| crystal | symmetry | case | theory | remark | result |
|---|---|---|---|---|---|
| amorphous SiO2 surface with an OH density of 4.1 nm⁻² | - | reaction C7H18NO2Si* + H* → C3H9N + C4H10O2Si* at a full inhibitor layer of (3-aminopropyl)triethoxysilane (bound by APTES + H* → SiC7H18NO2* + C2H6O; 1.4 per nm²), 1.45 nm² supercell | ωB97M-V//r2SCAN+rVV10 | r2SCAN+rVV10 missed its lab check on layers' densities and losses; one patch of a glass that a learned potential made; the slab has a lower form | ΔE_rxn to the adsorbed products 0.66 eV; reaction energy to the separated products 1.26 eV; energy required to desorb the gaseous product 0.61 eV |
| the aqueous cleavage of the Si-N bond of Si(OSi(OH)3)(OH)2-NHSiH3 (a cluster model of nitride with silica on it) by acid hydrolysis with H3O⁺ | - | 3 further explicit waters, etchant at 1 mol/L, associative path | ωB97M-V/SMD//B3LYP-D4 | this method missed its lab check; the change with temperature is unreliable; ωB97M-V's Si-N barriers are far below those from measured etch rates | overall free-energy barrier ΔG‡ (80 °C, largest climb from the reactants or any earlier minimum) 55.7 kJ mol⁻¹; log10(k_Eyring/s⁻¹) per bond at 80 °C with 1 mol/L etchant 4.6; overall free-energy barrier ΔG‡ (160 °C, largest climb from the reactants or any earlier minimum) 75.4 kJ mol⁻¹; log10(k_Eyring/s⁻¹) per bond at 160 °C with 1 mol/L etchant 3.9 |
| amorphous InGaZnO4 with a low mass density of 5.24 g cm⁻³ | - | Zn atom (bonded to 4 O; 3.21 Å from the defect) at interstitial H (charge -1; as H on metal; nearest metals Ga at 1.6 Å, Zn at 1.8 Å, Ga at 3.0 Å, Zn at 3.2 Å and Ga at 3.3 Å) | r2SCAN | not checked against measurements; a learned potential made the glass; usually not the lowest form at this charge; without the cell's charged background, about 0.2 eV higher per unit of positive charge; with the core hole its sign may differ | initial-state Zn 1s core-level shift (CLS) from the mean Zn binding energy in the defect-free film -0.03 eV; initial-state Zn 1s core-level binding energy shift relative to the same atom in the defect-free structure 0.10 eV |
| monoclinic HfO2 | P2_1/c | O-site N, charge +2, spin 1/2, on the O site with 3 Hf at a mean 2.08 Å, about C1 symmetry, nucleus: Hf with 6 O at 2.05 to 2.23 Å and 1 N at 2.24 Å, 2.24 Å from the atom with the most spin | HSE06 | the isotropic part lacks core polarization | isotropic component of the ¹⁷⁷Hf hyperfine tensor -15.8 MHz; ¹⁷⁷Hf dipolar HFC A_dip (A∥ = A_iso + 2A_dip) -0.85 MHz |
| tetragonal ZrO2 (P42/nmc) with cation sites 3.12% occupied by Ge and O sites 3.12% vacant, uncompensated | - | fully relaxed Zr31GeO62 supercell, one special quasi-random structure | HSE06 on r2SCAN+rVV10 geometries | not checked against measurements | ΔE_HOMO relative to the polar Pca2_1 phase, aligned at the anions 0.94 eV; ΔE_CBM vs polar Pca21 phase (anion alignment) 0.41 eV |
| Ru (0001), bare | - | reaction Ru(C6H6)(chd) → C12H13Ru* + H* (by C-H scission; Ru(C6H6)(chd) = (benzene)(1,3-cyclohexadiene)ruthenium) at a full inhibitor layer of (dimethylamino)trimethylsilane (bound by SiMe3(NMe2) → SiC5H14N* + ½ H2; 1.9 per nm²), less one molecule per cell,, 1.57 nm² supercell | r2SCAN+rVV10 | not checked against measurements; a higher saddle may lie on the way | saddle-point energy relative to the isolated reactants -1.93 eV; E_a from the adsorbed state 0.06 eV; change in transition-state energy on inhibition, inhibited minus uninhibited, most favourable site on each surface 1.20 eV |
| dissociation of cyclo[CH2CH2CH2CHCH]* into cyclo[CH2CH2CHCHCH]* and H* on the Si-terminated IrSi(011) surface (axes b < a < c) | - | - | RPBE//rev-vdW-DF2 | - | energy barrier for the surface reaction from the adsorbed initial state 0.81 eV; E_TS relative to the gas-phase reactant 0.55 eV |
| monolayer MoS2 capped with amorphous HfO2 | - | O atom (bonded to 1 O at 1.46 Å and 3 Hf at 2.21 to 2.38 Å; 1.5 Å from the defect's centre; 2.7 Å into the amorphous HfO2 from the interface) at an O dangling bond (backed by two Hf) (charge +1; 1.8 Å into the amorphous HfO2 from the interface) in a stack | HSE06 on HSE06+D3(BJ) geometries | one small model of the interface | O IAO charge (ground state) -0.44 e |
| N–La pair (neutral atoms, isolated) | - | lowest-energy state found, classical scattering from the repulsive branch, La incident on N at rest, as a function of laboratory energy | scalar-relativistic r2SCAN | not checked against measurements | nuclear stopping cross section per target atom at a projectile energy of 1092 eV 538 eV Å²; nuclear stopping cross section per target atom at a projectile energy of 3275 eV 984 eV Å²; nuclear stopping cross section per target atom at a projectile energy of 10917 eV 1580 eV Å²; nuclear stopping cross section per target atom at a projectile energy of 32751 eV 2140 eV Å² |
| cubic Rh | Fm-3m | interstitial N (N_i) diffusion, p(NH3) = p(H2) = 1 bar, assuming a dilute solution and no compound formation | r2SCAN + harmonic transition-state theory | this method missed its lab check on diffusivities | log₁₀ of the permeability Φ (atoms m⁻¹ s⁻¹) at 100 °C -25.2; log₁₀ of the permeability Φ (atoms m⁻¹ s⁻¹) at 400 °C -3.3; log₁₀ of the permeability Φ (atoms m⁻¹ s⁻¹) at 800 °C 7.0 |
| Se/2H-WSe2 (adatom on a free-standing monolayer, ε_xx = ε_yy = +2%) | - | - | rev-vdW-DF2 | not checked against measurements | energy of formation when neutral, from solid selenium 1.41 eV; E_f (q = 0, W-rich) 2.13 eV; E_f (q = 0, Se-rich) 1.41 eV |
| zinc-blende BP | - | B-site Co, defect charge +1, spin moment 1 μ_B, 1×10²⁰ defects per cm³, phonon-electron scattering not included | HSE06 (partly with r2SCAN force constants) + T-matrix and Boltzmann transport | the same calculation in r2SCAN missed its lab check on dopants that give free carriers; leaves out scattering by the defect's spin or reorientation; rough, as its spin state depends on the k-points | lattice thermal conductivity κ_L at 300 K in the mass-only approximation for defect scattering 213 W m⁻¹ K⁻¹; κ_L (300 K, defect IFC perturbation only) 112 W m⁻¹ K⁻¹ |